Relaxed structures from a DFT study of the gas-phase protolysis SnCl2 + (CH3)3CNH2 → Sn((CH3)3CNH)Cl + HCl

They can include metastable forms and fragments. Learned potentials proposed many of the starting structures.

A free molecule (4 C, 1 Cl, 10 H, 1 N and 1 Sn atoms, singlet), relaxed in ωB97X-D3(BJ):
17
pbc="F F F"
Sn -0.659 -0.848 -2.748
C -1.032 0.4 1.202
H -0.729 0.172 2.237
H -1.971 -0.133 0.985
H -1.232 1.482 1.136
C 0.058 -0.008 0.199
C 0.294 -1.519 0.281
H -0.63 -2.077 0.056
H 1.077 -1.837 -0.428
H 0.622 -1.808 1.292
C 1.364 0.736 0.522
H 1.707 0.515 1.545
H 1.218 1.825 0.439
H 2.156 0.445 -0.186
N -0.375 0.33 -1.157
H -0.553 1.32 -1.282
Cl -1.313 1.005 -4.095

The reactants' complex (4 C, 2 Cl, 11 H, 1 N and 1 Sn atoms, singlet), relaxed in ωB97X-D3(BJ):
19
pbc="F F F"
Sn 0.028 -0.354 -2.863
Cl -0.321 1.909 -3.606
Cl -2.29 -1.011 -2.776
C -0.411 0.7 1.691
H 0.001 0.27 2.617
H -0.149 1.771 1.667
H -1.508 0.613 1.733
C 0.149 -0.027 0.463
C 1.67 0.119 0.396
H 2.136 -0.32 1.29
H 2.079 -0.394 -0.489
H 1.964 1.18 0.345
C -0.26 -1.502 0.479
H 0.166 -2.044 -0.381
H -1.354 -1.612 0.437
H 0.105 -1.986 1.397
N -0.414 0.581 -0.775
H -1.432 0.544 -0.768
H -0.159 1.563 -0.857
